Simulation summary

clean TiN(100), surface Ti atom (bonded to 5 N, and to S of the adsorbate; 0.4 Å above the adsorbate-free surface's top heavy atom) beside adsorbed atomic S, surface coverage 0.86 nm⁻² by r²SCAN+rVV10 (remark: a bond of the surface opens) => smallest bond length d(Ti–N) 2.17 Å, d_max(Ti–N) 2.55 Å, surface–adsorbate Ti–S bond length 2.14 Å
bare, unpassivated (001) surface of the C54 polymorph of TiSi2, Ti atom (bonded to 4 N, and to 2 Si of the surface) of intact adsorbed Ti(NMe2)4, surface coverage 0.64 nm⁻² by r²SCAN+rVV10 (remark: the thin slab distorts; the surface is metastable, as it has a lower form; partly dissociated, with a bond stretched by over 18%) => smallest bond length d(Ti–N) 1.96 Å, d_max(Ti–N) 2.33 Å, shortest Ti–Si bond length to the surface 2.70 Å, distance from Ti to the farthest surface Si atom bonded to it 2.73 Å, height h above the top non-H atom of the adsorbate-free slab 2.3 Å